Calculated properties

compound, symmetry, system, theory, remark, formation enthalpy [eV]
Co₄VZr, F4̄3m, "neutral Co_V, 24-atom cell, from the pure elements", DFT-r2SCAN, -, -0.2
SnAlMg₁₄, P312, "neutral V_Mg (next to 1 Al, 10 Mg and 1 Sn), 48-atom cell, from the pure elements", DFT-HSE06, doubtful: it includes the strain energy of another functional's geometry, 0.6
W3Se2Te4, P-6m2, "neutral Te vacancy (site 1 of 2), 36-atom cell, from the pure elements", MACE-MPA-0 (machine-learned potential), doubtful: it includes the strain energy of another functional's geometry, 1.7
Ga₆InP₃As₄, R3m, "neutral As_P (site 2 of 3), 42-atom cell, from the pure elements", DFT (LDA), doubtful: it includes the strain energy of another functional's geometry, 0.2
Al₃Au₂Y, P6/mmm, "neutral V_Al, 54-atom cell, from the pure elements", DFT-HSE06, doubtful: it includes the strain energy of another functional's geometry, 0.9
BaSr4Ca4, I4/mmm, "neutral Ba-on-Sr antisite, 27-atom cell, from the pure elements", MS-B86bl, doubtful: it includes the strain energy of another functional's geometry, 0.1
HgAl2S4, I-4, "neutral Hg-on-S antisite, 35-atom cell, from the pure elements", GAM, doubtful: it includes the strain energy of another functional's geometry, 4.1
AuCo₄Nb, F4̄3m, "neutral Hᵢ, 24-atom cell, from the pure elements", DFT-HSE06, doubtful: it includes the strain energy of another functional's geometry, -0.1
Sn₃La₄, I4̄3d, "neutral Cᵢ, 28-atom cell, Sn-rich", DFT (LDA), doubtful: it includes the strain energy of another functional's geometry, 1.9
NiZr₄Ge, I422, "neutral V_Ge, 24-atom cell, from the pure elements", DFT (LDA), doubtful: it includes the strain energy of another functional's geometry, 3.9
Pd₃CaSr₂Sb₄, P4̄m2, "neutral Sb_Pd (5-fold site), 30-atom cell, from the pure elements", MACE-MPA-0 (machine-learned potential), -, 1.9
Cd₅PbS₂Se₄, Cm, "neutral V_Cd (site 2 of 5), 36-atom cell, from the pure elements", MACE-MPA-0 (machine-learned potential), -, 2.0
AlNi₄Y₂Si₃, P4̄m2, "neutral V_Si (4-fold site), 30-atom cell, from the pure elements", DFT-PBEsol, -, 3.6
Ge₅Se₆, C2/m, "neutral V_Ge (site 1 of 3), 33-atom cell, Ge-rich", DFT-HSE06, doubtful: it includes the strain energy of another functional's geometry, 0.7
PdAu3, Pmm2, "neutral Pd vacancy, 32-atom cell, Au-rich", DFT-PBEsol, -, 0.9
InB4PSb4, I-4, "neutral Sb vacancy, 30-atom cell, from the pure elements", PET-MAD-S 1.6 (machine-learned potential), -, 1.3
TiMoSeTe3, P3m1, "neutral Se vacancy (site 1 of 2), 36-atom cell, from the pure elements", rev-vdW-DF2, -, 3.1
AuPd₆Pt, P4/mmm, "neutral V_Pd (next to 4 Au and 8 Pd), 32-atom cell, from the pure elements", DFT-r2SCAN, -, 1.0
ZrCdF₆, Fm3̄m, "neutral Fᵢ, 32-atom cell, from the pure elements", vdW-DF, doubtful: it includes the strain energy of another functional's geometry, 0.7
AlB₄P₃As₂, R3m, "neutral V_Al, 70-atom cell, from the pure elements", DFT-r2SCAN, -, 0.7
SnZrHfN, P6̄m2, "neutral V_Hf, 32-atom cell, from the pure elements", DFT-PBEsol, doubtful, 2.0
In₂PAs, Pm, "neutral V_As (site 1 of 3), 24-atom cell, from the pure elements", PET-OMat-S (machine-learned potential), -, 2.1
RuMgCa₂O₆, C2/m, "neutral Mg_Ru, 40-atom cell, from the pure elements", DFT-r2SCAN, -, 2.3
Hf₆ScN₈, Fm3̄m, "neutral V_N (5-fold site), 60-atom cell, from the pure elements", WC, doubtful: it includes the strain energy of another functional's geometry, 3.9
Ca2Rh3As, R-3m, "neutral B interstitial, 24-atom cell, from the pure elements", r2SCAN+D3(BJ)-ATM, -, 1.5
AgMg₂GeTe₄, I4̄2m, "neutral Mgᵢ, 32-atom cell, from the pure elements", r2SCAN+D3(BJ), -, -1.5
CuPdMgO₄, Imma, "neutral V_Pd, 28-atom cell, from the pure elements", MACE-MPA-0 (machine-learned potential), -, 3.3
Cd₄Mg₂Se₃Te₃, Cm, "neutral V_Se (site 2 of 3), 36-atom cell, from the pure elements", DFT-r2SCAN, -, 3.6
NbSiC₂, Pmn2₁, "neutral V_C (next to 3 Nb and 1 Si), 32-atom cell, from the pure elements", PET-OMAD-S (machine-learned potential), -, 1.0
Ca2Pd7GaP3, I-4m2, "neutral Pd-on-P antisite (4-fold site), 26-atom cell, from the pure elements", MACE-MPA-0 (machine-learned potential), -, 2.3
NiPt₂Fe₉, P4/mmm, "neutral Fe_Ni, 48-atom cell, from the pure elements", DFT-PBEsol, -, 0.3
Pd5Ag2Te, I4mm, "neutral Te vacancy, 32-atom cell, from the pure elements", BEEF-vdW, doubtful: it includes the strain energy of another functional's geometry, 1.9